Computed values

tetragonal Fe3Ni4Al [I4/mmm, no. 139], transition: Curie by r2SCAN linear response, Monte Carlo => Curie temperature by linear response 1261 K
shandite Co3Sn2S2, transition: Curie by r2SCAN linear response, Monte Carlo => Curie temperature by linear response 102 K [lab value: Curie temperature = 172 K (rhombohedral)]